Calculations on a sheet of HfZrS2Se2 [Cm] (1 layer) with PBE+D3(BJ) yield a cleavage energy E_cl of 0.41 J/m².

With PBEsol, we obtain for Tl2Ga2TeSe3 [Fmm2] an avg. distance from Se to its 2 NNs of 2.445 Å.

With PET-OMat-S (machine-learned potential), we obtain for the neutral arsenic self-interstitial in CuPt-ordered Ga2PAs (28-site supercell, all Δμ = 0 relative to the elemental phases) a defect formation enthalpy ΔH_f of 3.29 eV.

With SevenNet-l3i5 (machine-learned potential), we obtain for monoclinic AlNbO4 a formation energy per atom of -2.76 eV/atom.

Calculations on a neutral titanium antisite on the vanadium site in TiVGe4 [F222] (36-site supercell, all Δμ = 0 relative to the elemental phases) with vdW-DF-cx (remark: doubtful: it includes the strain energy of another functional's geometry) yield a defect formation enthalpy ΔH_f of -0.96 eV.

With GFN1-xTB (tight binding), we obtain for a substitutional fluorine impurity at the oxygen site in TiO [Pm-3m] (1 of 12 replaced) a density of states within about 0.4 eV of the Fermi energy of 1.484 states/eV per atom.

With PBE, we obtain for a thin (010)-oriented layer of CaF2 (thickness ≈ 7 Å, Cl substituted for the outermost F) an electron affinity χ of 2.31 eV.

With PBEsol, we obtain for a (111)-oriented SrBi3 surface [Pm-3m] (14.4 Å thick layer) an E_vac − E_F of 3.70 eV.

With HSE06@PBE, we obtain for a (100)-oriented MgTa2O6 surface [P4_2/mnm] (4.7 Å thick layer) an ionisation energy of 9.31 eV.

Calculations on a substitutional indium impurity at the tin site (site 1 of 5) in SnGe [Imm2] (x_In = 10%) with PBE (remark: doubtful) yield a density of states within about 0.4 eV of the Fermi energy of 0.184 states/eV per atom.

With LDA, we obtain for HfMoN2 [P-6m2] a lattice parameter a of 2.953 Å, a unit cell dimension c of 5.446 Å, a ρ_calc of 12.22 g cm⁻³, an average nearest-neighbor distance of 2.165 Å and an avg. distance from Mo to its 6 NNs of 2.147 Å.

With PBE, we obtain for a (010)-oriented In4AlP4Sb surface [Cm] (8.4 Å thick layer) an ionisation energy of 5.14 eV.